Simulation summary

Within rev-vdW-DF2 on r²SCAN+rVV10 geometries, the reaction Si-O + H2O → Si-OH + H-O of one molecule with one Si-O bond in Na₂Si₂O₅ (amorphous) (attack at Si with 4 O nearest neighbors, breaking a typical 1.63 Å bond to O, which has 2 Si and 1 Na neighbors and bond angles of 117° and 122° with that bond) (remark: barely checked against measurements; a learned potential made the glass; other bonds change too; probably about 0.2 eV too low, to judge by coupled cluster on molecules; the search is unsure in glasses with a metal; the highest of 2 saddles; a higher saddle may lie on the way) is found to have an ETS (vs. free gas + empty glass) of 1.28 eV.
Within r²SCAN ΔSCF on r²SCAN+rVV10 geometries, a surface Mo atom (bonded to 10 Mo, and to 3 C of the adsorbate; 0.2 Å above the adsorbate-free surface's top heavy atom) beside the adsorbed product of the step Pt(MeCp)Me3 → Pt(MeCp)Me2* + Me* on clean (110) surface of molybdenum (surface concentration Γ = 0.89 nm⁻²) (remark: its lab check passed, but had no case like this; the product may have lower forms) is found to have a Mo 3d5/2 core-level binding energy (CLBE, Fermi-level reference, aligned to one measured peak) of 227.87 eV, a binding energy offset of the molybdenum 3d5/2 photoemission peak from the substrate's own peak of -0.03 eV, an initial-state contribution to the Mo 3d5/2 core-level shift relative to the substrate peak of 0.04 eV and a Mo 3d5/2 core-level shift from the substrate line (final-state part only) of -0.07 eV.
A Mn dopant on a Ga site in wurtzite gallium nitride (space group P6₃mc, no. 186) (charge +2, spin 1, about C3v symmetry, nucleus: Mn with 4 N at 1.81 Å, part of the defect and with the most spin) was studied in DD-PBE0 on HSE06 geometries (remark: not checked against measurements), where its nuclear quadrupole coupling constant of ⁵⁵Mn equals 3.64 MHz.
the reaction CHOH* → CH* + OH* on W(110) was studied in optB88-vdW//rev-vdW-DF2 (remark: the same calculation in rev-vdW-DF2 missed its lab check), where its barrier height from the adsorbed reactant to the transition state equals 0.00 eV.
Ga-substituted m-phase Hf₀.₅Zr₀.₅O₂ (P21/c) with a Ga cation fraction of 6.25% and a compensating O-vacancy fraction of 1.56% (in-plane lattice fixed to the polar phase's (001) plane at -1% biaxial strain, most stable orientation of this phase, one Hf₁₅Zr₁₅Ga₂O₆₃ special quasirandom structure) was studied in r²SCAN+rVV10, where its effective number of nearest neighbors of Ga equals 5.3, its mean Ga bond length equals 1.992 Å, its effective number of nearest neighbors of Hf equals 6.6, its mean Hf bond length equals 2.116 Å, its effective number of nearest neighbors of Zr equals 6.5 and its mean Zr bond length equals 2.123 Å.
Within scalar-relativistic Hartree-Fock, an isolated neutral Be–K atom pair (lowest state found, impact parameter b = 0, vs. Ecm) (remark: not checked against measurements) is found to have a classical turning point at 1000 eV of 0.2768 Å and a classical turning point at 3000 eV of 0.152 Å.
Within r²SCAN+rVV10, the reaction O-H* + WCl5 → O-WCl4* + HCl at a full inhibitor layer of (dimethylamino)trimethylsilane (bound by SiMe3(NMe2) + H* → SiC3H9* + C2H7N; 2.7 per nm²), less one molecule per cell, on amorphous Al₂O₃ surface with an OH density of 7.2 nm⁻² (supercell area of 1.11 nm²) (remark: an unconfirmed saddle; one patch of a glass that a learned potential made; the slab has a lower form) is found to have a TS bond length of the reacting H–Cl pair of 1.37 Å, a TS bond length of the reacting W–O pair of 1.73 Å, a TS bond length of the reacting O–H pair of 1.55 Å and a TS bond length of the reacting W–Cl pair of 3.81 Å.
Within rev-vdW-DF2, the transition state of hydrogen in-diffusion at the aluminum-terminated Al₃Ta(110) surface (the most weakly bound atom of an adsorbed layer of 10.0 H atoms/nm² (7 per cell), with the others left on the surface, between its most stable site up to 2.15 Å deep and that 2.15 to 5 Å deep) is found to have a maximum displacement d_max of any host atom in response to all H in the supercell of 0.41 Å and a lattice distortion energy of the host per cell, induced by all H atoms together of 0.97 eV.
Off-center C on Cu's site in Cu2Al3 (space group P-3m1) was studied in r²SCAN (remark: may depend on the cell's size), where its ΔV_rel, 180-site supercell equals -1.4 Å3, its d_min(defect–Al) equals 1.92 Å, its Δr(C), displacement of the defect atom from the site centre equals 0.92 Å and its Bader charge of the C defect atom equals -3.12 e.
The reaction Ru(tmm)(CO)3 → Ru(tmm)(CO)2* + CO (Ru(tmm)(CO)3 = tricarbonyl(trimethylenemethane)ruthenium) at a full inhibitor layer of methanesulfonic acid (bound by MeSO3H + NH2* → CH3SO3* + NH3; 3.4 per nm²), less one molecule per cell, on non-crystalline Si₃N₄ with 4.3 surface NH₂ and 4.3 surface NH per square nanometer (supercell area of 1.16 nm²) was studied in HSE06-D3(BJ)//r²SCAN+rVV10 (remark: not checked against measurements; an unconfirmed saddle; its edge-sharing tetrahedra may be unusually reactive; one patch of a glass that a learned potential made; the slab has a lower form), where its energy of the transition state with respect to the separated reactants equals 1.26 eV, its energy barrier with respect to the adsorbed state equals 1.97 eV and its TS energy on the inhibited surface relative to that on the uninhibited surface, each at its best site equals 0.42 eV.
gas-phase negative ion formation via e⁻ + RhBr₂ → RhBr + Br⁻ was studied in r²SCAN-D4//ωB97X-D3(BJ) (remark: not checked against measurements), where its reaction threshold energy from thermochemistry at 0 K equals -0.38 eV.
Within r²SCAN+rVV10//rev-vdW-DF2, the elementary step cyclo-CH(SiH)CHCHCHCH* → (Cp)* + SiH* on the Si termination of MnP-type RhSi(011) (lattice parameters b < a < c) (remark: not checked against measurements) is found to have a ΔEr (each adsorbed species calculated separately) of 0.56 eV.
Within RPBE//rev-vdW-DF2, CH₃NCH(ads) on Ni(111) (remark: the same calculation in rev-vdW-DF2 missed its lab check) is found to have a formation energy referenced to gas-phase CH₄, NH₃ and H₂ of 3.07 eV.
Within ωB97M-V/SMD//B3LYP-D4, the second transition state in the aqueous cleavage of the Si-N bond of SiF3-NHSiH3 (a cluster model of silicon nitride) by HF with acetic acid (3 further explicit waters, etchant at 1 mol/L, its parts already together, associative path; at this point: 2 H transfers) is found to have a Wiberg bond order (WBO) of the silicon–nitrogen bond to the leaving group of 0.65, a partial charge on the central Si from IAO population analysis of 2.03 e and a charge of the departing N atom in the intrinsic atomic orbital basis of -1.10 e.
The 96 O atoms in InGaZnO₄ (amorphous, quench rate = 270 K/ps) (quenched structure 4, no defects) was studied in r²SCAN (remark: not checked against measurements; a learned potential made the glass), where its initial-state ΔBE(O 1s), avg. of the 6 atoms bonded to 2 Ga + 1 Zn vs. avg. of all O equals 0.19 eV, its mean O 1s core-level binding-energy shift in the initial-state approximation for the 3 sites bonded to 3 Ga, with respect to the mean of all O sites equals 0.22 eV, its initial-state ΔBE(O 1s), avg. of the 3 atoms bonded to 1 Ga + 3 Zn vs. avg. of all O equals 0.08 eV, its initial-state ΔBE(O 1s), avg. of the 8 atoms bonded to 2 In + 1 Ga vs. avg. of all O equals -0.24 eV, its initial-state ΔBE(O 1s), avg. of the 3 atoms bonded to 2 In + 2 Ga vs. avg. of all O equals 0.01 eV and its average O 1s binding energy of the 4 atoms bound to 2 In, 1 Ga and 1 Zn relative to that of all O atoms (initial-state approximation) equals 0.11 eV.
Within r²SCAN, hexagonal TlMo₃Te₃ (space group P6₃/m, no. 176) (geometry optimized at the r²SCAN level) (remark: without dispersion, so weakly bound layers or chains may lie too far apart; its Fermi surface is small, so slight doping could change this greatly) is found to have a ρ₀λ product along a (constant mean free path approximation) of 6260 ×10⁻¹⁶ Ω m², a c-axis ρ₀λ figure of merit in the constant-mean-free-path approximation of 53.0 ×10⁻¹⁶ Ω m² and a ρ0λ from the directionally averaged conductivity in the constant-mean-free-path approximation of 156 ×10⁻¹⁶ Ω m².